CoPt5 (Cmmm), (010) surface, 11.6 Å film | r2SCAN+rVV10 | density of states within about 0.2 eV of the Fermi level: 0.987 states/eV per atom | spin polarisation near the Fermi level: -11.42 % | largest spin moment on one atom: 2.342 μB
Al₃Rh₂Nb (P4/mmm), (110) surface, 10.4 Å slab | r2SCAN+SOC | density of states within about 0.2 eV of the Fermi level: 0.559 states/eV per atom
NiWTi₂ (P4/mmm) | TM | density of states within about 0.2 eV of the Fermi level: 0.921 states/eV per atom | mean Fermi velocity: 3.250 10⁵ m/s
Rh2ZnIn2 (P4/mbm), (100) surface, 9.8 Å film | DFT-r2SCAN | density of states within about 0.2 eV of the Fermi level: 0.537 states/eV per atom
RuTi₂B₂ (P4/mbm), (100) surface, 11.6 Å slab | mBEEF | density of states within about 0.2 eV of the Fermi level: 0.562 states/eV per atom
AgYCa₂ (P4mm), (110) surface, 12.9 Å slab | optB88-vdW (remark: doubtful) | density of states within about 0.2 eV of the Fermi level: 1.140 states/eV per atom
TbPo (Fm3̄m) | DFT-PBEsol | density of states within about 0.2 eV of the Fermi level: 4.621 states/eV per atom | mean Fermi velocity: 0.716 10⁵ m/s | spin polarisation near the Fermi level: -90.12 % | largest spin moment on one atom: 5.595 μB
Al₂Sc (P6₃/mmc), (101̄0) surface, 13.8 Å slab | DFT-HSE06 | density of states within about 0.2 eV of the Fermi level: 0.527 states/eV per atom
Sn₃Te (P4/mmm), (110) surface, 12.3 Å slab | DFT-HSE06 (remark: doubtful) | density of states within about 0.2 eV of the Fermi level: 0.395 states/eV per atom
NiCo2Ge2 (P-6m2) | DFT-PBEsol (remark: not the ground state) | density of states within about 0.2 eV of the Fermi level: 0.870 states/eV per atom | spin polarisation near the Fermi level: -43.73 % | shear modulus (Hill average): 69.25 GPa | Young's modulus (Hill average): 184.2 GPa | elastic constant C11: 256.4 GPa | elastic constant C12: 139.1 GPa
Sn₂ZnLu (P4/nmm), (100) surface, 8.5 Å slab | DFT-r2SCAN | density of states within about 0.2 eV of the Fermi level: 0.463 states/eV per atom
NiPd₃Co₂ (P3m1), (112̄0) surface, 5.3 Å slab | DFT-r2SCAN | density of states within about 0.2 eV of the Fermi level: 0.979 states/eV per atom | spin polarisation near the Fermi level: -52.99 % | largest spin moment on one atom: 2.186 μB
Ag₂Au₄Pd₅ (P1̄), (100) surface, 4.8 Å slab | HSEsol (remark: doubtful) | density of states within about 0.2 eV of the Fermi level: 0.446 states/eV per atom
SnRuVTi (F4̄3m), (110) surface, 6.7 Å slab | r2SCAN+D3(BJ) | density of states within about 0.2 eV of the Fermi level: 0.482 states/eV per atom | spin polarisation near the Fermi level: 66.27 % | largest spin moment on one atom: 2.585 μB
CoSc₅ (C2/m), (100) surface, 15.2 Å slab | DFT-HSE06 | density of states within about 0.2 eV of the Fermi level: 0.885 states/eV per atom
Ir₂LaGeP (P4/nmm) | DFT-r2SCAN | density of states within about 0.2 eV of the Fermi level: 0.425 states/eV per atom